DFT results

HSE06+D3 predicts that tetragonal AgCuIn2Te4 [I-4, tetragonal] has a magnetic moment of 0.0 μB/atom.
DFT-r2SCAN predicts that ScTi2N3 [Immm] has a magnetic moment of 0.0 μB/atom.
DFT-r2SCAN gives orthorhombic N9OSi5Y3 [Pbcm, orthorhombic] a magnetic moment of 0.0 μB/atom.
r2SCAN+rVV10 gives ZrSiS [P4/nmm] a magnetic moment of 0.0 μB/atom.
DFT-PBEsol gives tetragonal Ru3Si [P4/mmm, tetragonal] a magnetic moment of 0.0 μB/atom.
r2SCAN+U gives triclinic B2O5V2 [P-1, triclinic] a magnetic moment of 0.0 μB/atom.
r2SCAN0 predicts that monoclinic Lu8MnO24Y7 [C2/m, monoclinic] (remark: the magnetic order is undecided) has a magnetic moment of 0.1 μB/atom.
r2SCAN+U gives BaCoTeO6 [P312] a magnetic moment of 0.0 μB/atom.
DFT-HSE06 predicts that Sr3CaHf4O12 [Pm] has a magnetic moment of 0.0 μB/atom.
DFT-r2SCAN predicts that monoclinic BaFSe [C2/m, monoclinic] has a magnetic moment of 0.0 μB/atom.
DFT-HSE06 gives orthorhombic O4SrTa2 [Pbcm, orthorhombic] a magnetic moment of 0.0 μB/atom.
r2SCAN+rVV10 predicts that tetragonal BaLa2S5Zn [I4/mcm, tetragonal] has a magnetic moment of 0.0 μB/atom.